DFT results

formation of RuH(C$_{6}$H$_{6}$)(OH) from Ru(C$_{6}$H$_{6}$) and H$_{2}$O by gas-phase oxidative addition by ωB97X-D3(BJ) -> O···H separation in the product after cleavage of this bond 2.47 Å, residual O···H Mayer bond order in the product after cleavage of that bond 0.02, newly formed Ru–O bond distance in the product 1.91 Å, Mayer bond order of the new Ru-O bond in the product 0.94, newly formed Ru–H bond distance in the product 1.61 Å, Mayer bond order of the new Ru-H bond in the product 0.92
reactant complex of the gas-phase oxidative addition Ru(dmbd)(CO)2 + CH3OH → RuH(CH3O)(dmbd)(CO)2, singlet; dmbd: 2,3-dimethylbutadiene by ωB97X-D3(BJ) -> distance between the O and H atoms whose bond is broken in the reaction 0.96 Å, Mayer bond order of the reaction's scissile O–H bond 0.94, d(Ru–O) for the bond formed by the reaction 2.28 Å, MBO of the Ru–O bond that forms in the reaction 0.23, d(Ru–H) for the bond formed by the reaction 2.65 Å, MBO of the Ru–H bond that forms in the reaction 0.02
gas-phase oxidative addition Ir(MeCp) + CH3OH → IrH(CH3O)(MeCp) by ωB97X-D3(BJ) -> O···H separation in the product after cleavage of this bond 2.46 Å, residual O···H Mayer bond order in the product after cleavage of that bond 0.00, newly formed Ir–O bond distance in the product 1.91 Å, Mayer bond order of the new Ir-O bond in the product 0.93, newly formed Ir–H bond distance in the product 1.60 Å, Mayer bond order of the new Ir-H bond in the product 0.96
gas-phase reaction Si(OCH3)3(CH2CH2CH3) + Si(O)(OSiH3)3 → Si(OCH2)(OCH3)2(CH2CH2CH3) + Si(OH)(OSiH3)3, second reactant: a molecular model of a non-bridging oxygen, which is an Si-O radical; surface modeled: silica by ωB97X-D3(BJ) -> r(O–H) for the bond formed in the second product 0.96 Å, O–H Mayer bond order in the second product (new bond) 0.93, O Hirshfeld charge (reaction site, product 2) -0.31 e
formation of CoH(OH)(CO)$_{3}$ from Co(CO)$_{3}$ and H$_{2}$O by gas-phase oxidative addition by ωB97X-D3(BJ) -> O···H separation in the product after cleavage of this bond 2.30 Å, residual O···H Mayer bond order in the product after cleavage of that bond 0.03, newly formed Co–O bond distance in the product 1.83 Å, Mayer bond order of the new Co-O bond in the product 0.99, newly formed Co–H bond distance in the product 1.46 Å, Mayer bond order of the new Co-H bond in the product 0.79
transition state of the gas-phase oxidative addition Ru(tmm)(CO)2 + CH3OH → RuH(CH3O)(tmm)(CO)2, singlet path; tmm: trimethylenemethane by ωB97X-D3(BJ) -> r_O–H (breaking bond) 1.67 Å, Mayer bond order for the O-H bond being cleaved 0.17, bond-forming Ru···O distance 2.10 Å, Ru–O Mayer bond order (forming bond) 0.58, bond-forming Ru···H distance 1.59 Å, Ru–H Mayer bond order (forming bond) 0.60
transition state of the gas-phase oxidative addition Ir(EtCp) + CH3OH → IrH(CH3O)(EtCp), singlet reaction channel by ωB97X-D3(BJ) -> r_O–H (breaking bond) 1.17 Å, Mayer bond order for the O-H bond being cleaved 0.50, bond-forming Ir···O distance 2.07 Å, Ir–O Mayer bond order (forming bond) 0.44, bond-forming Ir···H distance 1.75 Å, Ir–H Mayer bond order (forming bond) 0.51
transition state of the gas-phase oxidative addition Rh(acac) + CH3OH → RhH(CH3O)(acac), triplet path; acac: acetylacetonate by ωB97X-D3(BJ) -> r_O–H (breaking bond) 1.46 Å, Mayer bond order for the O-H bond being cleaved 0.30, bond-forming Rh···O distance 1.97 Å, Rh–O Mayer bond order (forming bond) 0.64, bond-forming Rh···H distance 1.58 Å, Rh–H Mayer bond order (forming bond) 0.70
the reactant complex of the gas-phase oxidative addition RhCp(CO) + H2O → RhHCp(OH)(CO), singlet by ωB97X-D3(BJ) -> distance between the O and H atoms whose bond is broken in the reaction 0.97 Å, Mayer bond order of the reaction's scissile O–H bond 0.97, d(Rh–O) for the bond formed by the reaction 2.22 Å, MBO of the Rh–O bond that forms in the reaction 0.29, d(Rh–H) for the bond formed by the reaction 2.67 Å, MBO of the Rh–H bond that forms in the reaction 0.00
the transition state of the gas-phase oxidative addition Pt(CH3)2(cod) + CH3OH → PtH(CH3O)(CH3)2(cod), singlet path; cod: 1,5-cyclooctadiene by ωB97X-D3(BJ) -> r_O–H (breaking bond) 1.64 Å, Mayer bond order for the O-H bond being cleaved 0.21, bond-forming Pt···O distance 2.12 Å, Pt–O Mayer bond order (forming bond) 0.43, bond-forming Pt···H distance 1.53 Å, Pt–H Mayer bond order (forming bond) 0.79
the transition state of the gas-phase oxidative addition Mo(CO)5 + CH3OH → MoH(CH3O)(CO)5, singlet path by ωB97X-D3(BJ) -> r_O–H (breaking bond) 1.61 Å, Mayer bond order for the O-H bond being cleaved 0.19, bond-forming Mo···O distance 2.16 Å, Mo–O Mayer bond order (forming bond) 0.56, bond-forming Mo···H distance 1.70 Å, Mo–H Mayer bond order (forming bond) 0.53
reactant complex of the gas-phase oxidative addition Ir(acac) + CH3OH → IrH(CH3O)(acac), singlet; acac: acetylacetonate by ωB97X-D3(BJ) -> distance between the O and H atoms whose bond is broken in the reaction 0.97 Å, Mayer bond order of the reaction's scissile O–H bond 0.95, d(Ir–O) for the bond formed by the reaction 2.13 Å, MBO of the Ir–O bond that forms in the reaction 0.34, d(Ir–H) for the bond formed by the reaction 2.54 Å, MBO of the Ir–H bond that forms in the reaction 0.00
transition state of the gas-phase oxidative addition Ru(C2H5)Cp(CO) + H2O → RuH(C2H5)Cp(OH)(CO), singlet reaction channel by ωB97X-D3(BJ) -> r_O–H (breaking bond) 1.53 Å, Mayer bond order for the O-H bond being cleaved 0.21, bond-forming Ru···O distance 2.11 Å, Ru–O Mayer bond order (forming bond) 0.62, bond-forming Ru···H distance 1.58 Å, Ru–H Mayer bond order (forming bond) 0.66
the gas-phase oxidative addition Ru(tmm)(CO)2 + CH3OH → RuH(CH3O)(tmm)(CO)2, tmm: trimethylenemethane by ωB97X-D3(BJ) (remark: a species has a lower, rearranged form) -> O···H separation in the product after cleavage of this bond 2.36 Å, residual O···H Mayer bond order in the product after cleavage of that bond 0.04, newly formed Ru–O bond distance in the product 2.03 Å, Mayer bond order of the new Ru-O bond in the product 0.70, newly formed Ru–H bond distance in the product 1.66 Å, Mayer bond order of the new Ru-H bond in the product 0.54
reactant complex of the gas-phase oxidative addition Ir(MeCp) + CH3OH → IrH(CH3O)(MeCp), total spin 1 by ωB97X-D3(BJ) -> distance between the O and H atoms whose bond is broken in the reaction 0.96 Å, Mayer bond order of the reaction's scissile O–H bond 0.95, d(Ir–O) for the bond formed by the reaction 2.16 Å, MBO of the Ir–O bond that forms in the reaction 0.31, d(Ir–H) for the bond formed by the reaction 2.63 Å, MBO of the Ir–H bond that forms in the reaction 0.00
the reactant complex of the gas-phase oxidative addition Ir(EtCp) + H2O → IrH(EtCp)(OH), triplet by ωB97X-D3(BJ) -> distance between the O and H atoms whose bond is broken in the reaction 0.97 Å, Mayer bond order of the reaction's scissile O–H bond 0.96, d(Ir–O) for the bond formed by the reaction 2.19 Å, MBO of the Ir–O bond that forms in the reaction 0.31, d(Ir–H) for the bond formed by the reaction 2.64 Å, MBO of the Ir–H bond that forms in the reaction 0.00
reactant complex for gas-phase oxidative addition of H$_{2}$O to Ru(C$_{6}$H$_{6}$) to give RuH(C$_{6}$H$_{6}$)(OH), total spin 1 by ωB97X-D3(BJ) -> distance between the O and H atoms whose bond is broken in the reaction 0.97 Å, Mayer bond order of the reaction's scissile O–H bond 0.97, d(Ru–O) for the bond formed by the reaction 2.31 Å, MBO of the Ru–O bond that forms in the reaction 0.21, d(Ru–H) for the bond formed by the reaction 2.74 Å, MBO of the Ru–H bond that forms in the reaction 0.00
activated complex through which H$_{2}$O oxidatively adds to W(CO)$_{5}$ in the gas phase to yield WH(OH)(CO)$_{5}$, singlet reaction channel by ωB97X-D3(BJ) -> r_O–H (breaking bond) 1.57 Å, Mayer bond order for the O-H bond being cleaved 0.22, bond-forming W···O distance 2.19 Å, W–O Mayer bond order (forming bond) 0.61, bond-forming W···H distance 1.74 Å, W–H Mayer bond order (forming bond) 0.52
formation of RuH(CH$_{3}$O)(CO)$_{3}$ from Ru(CO)$_{3}$ and CH$_{3}$OH by gas-phase oxidative addition by ωB97X-D3(BJ) -> O···H separation in the product after cleavage of this bond 2.97 Å, residual O···H Mayer bond order in the product after cleavage of that bond 0.00, newly formed Ru–O bond distance in the product 1.95 Å, Mayer bond order of the new Ru-O bond in the product 0.73, newly formed Ru–H bond distance in the product 1.56 Å, Mayer bond order of the new Ru-H bond in the product 0.91
gaseous HOBr, name: hypobromous acid by ωB97X-D3(BJ) -> O–H separation 0.965 Å, O–Br separation 1.815 Å, angle subtended at O by Br and H 104 deg
the reactant complex of the gas-phase oxidative addition Mo(CO)5 + H2O → MoH(OH)(CO)5, singlet by ωB97X-D3(BJ) -> distance between the O and H atoms whose bond is broken in the reaction 0.97 Å, Mayer bond order of the reaction's scissile O–H bond 0.97, d(Mo–O) for the bond formed by the reaction 2.36 Å, MBO of the Mo–O bond that forms in the reaction 0.25, d(Mo–H) for the bond formed by the reaction 2.88 Å, MBO of the Mo–H bond that forms in the reaction 0.00
the transition state of the gas-phase oxidative addition Ir(EtCp) + H2O → IrH(EtCp)(OH), triplet path by ωB97X-D3(BJ) -> r_O–H (breaking bond) 1.33 Å, Mayer bond order for the O-H bond being cleaved 0.38, bond-forming Ir···O distance 2.08 Å, Ir–O Mayer bond order (forming bond) 0.58, bond-forming Ir···H distance 1.68 Å, Ir–H Mayer bond order (forming bond) 0.60
vapor-phase conversion of SiHCl$_{3}$ and OH into SiCl$_{3}$ and H$_{2}$O by an abstraction mechanism by ωB97X-D3(BJ) -> r(O–H) for the bond formed in the second product 0.96 Å, O–H Mayer bond order in the second product (new bond) 1.00, charge on the oxygen centre in the second product by Hirshfeld partitioning -0.33 e
activated complex through which H$_{2}$O oxidatively adds to Rh(CH$_{2}$CHCH$_{2}$)(CO)$_{2}$ in the gas phase to yield RhH(CH$_{2}$CHCH$_{2}$)(OH)(CO)$_{2}$, singlet reaction channel by ωB97X-D3(BJ) -> r_O–H (breaking bond) 1.55 Å, Mayer bond order for the O-H bond being cleaved 0.28, bond-forming Rh···O distance 2.14 Å, Rh–O Mayer bond order (forming bond) 0.57, bond-forming Rh···H distance 1.57 Å, Rh–H Mayer bond order (forming bond) 0.65